DFT results

N12 gives monoclinic Fe3Co3NiPt (space group C2/m, #12) an electronic density of states near the Fermi level (within about 0.4 eV) of 1.114 states/eV per atom, a spin polarization near the Fermi level of -35.21 %, a largest local spin magnetic moment μ_spin of 2.565 μ_B and an alloy formation enthalpy from the Fmmm parent compounds Fe3Co3Ni2 and Fe3Co3Pt2 of 13.54 meV atom⁻¹. PBEsol gives a neutral Co-on-Ti antisite (site 3 of 3) in Ti3TaCoAl5 (space group P4mm) (40-atom cell) an electronic density of states near the Fermi level (within about 0.4 eV) of 0.721 states/eV per atom, a spin polarization near the Fermi level of -2.52 % and a largest local spin magnetic moment μ_spin of 1.289 μ_B. EV93 gives neutral Cu(i) in cubic ScCu6O8 (space group Fm-3m, #225) (60-atom cell) an electronic density of states near the Fermi level (within about 0.4 eV) of 0.445 states/eV per atom. HSE12 predicts that Ge(O) (site 2 of 2) in paramelaconite (Cu4O3) (16.7% Ge) has an electronic density of states near the Fermi level (within about 0.4 eV) of 0.024 states/eV per atom, a spin polarization near the Fermi level of -29.70 %, a total spin moment per cell of 2 μ_B and a largest local spin magnetic moment μ_spin of 0.758 μ_B. r2SCAN gives GaSn2Bi (space group I-42d) an electronic density of states near the Fermi level (within about 0.4 eV) of 0.124 states/eV per atom, an arithmetic mean of the Voigt and Reuss shear moduli of 21.36 GPa, a Young's modulus E in the Hill approximation of 54.77 GPa, a second-order elastic constant C11 of 61.71 GPa, a second-order elastic constant C12 of 32.13 GPa and a second-order elastic constant C13 of 31.42 GPa. r2SCAN predicts that Cd(Pt) in fluorite-type PtIn2 (25% Cd) has an electronic density of states near the Fermi level (within about 0.4 eV) of 0.373 states/eV per atom. r²SCAN+D3(BJ)-ATM predicts that Ga(V) (site 2 of 2) in monoclinic TaV2SnS8 (space group P2/m, #10) (1 in 4) has an electronic density of states near the Fermi level (within about 0.4 eV) of 0.303 states/eV per atom, a spin polarization near the Fermi level of 74.27 %, a total spin moment per cell of 3.971 μ_B and a largest local spin magnetic moment μ_spin of 1.601 μ_B. r2SCAN gives Hf substituting for Ni in NiSi2 (space group Fm-3m) (1 in 8) an electronic density of states near the Fermi level (within about 0.4 eV) of 0.355 states/eV per atom.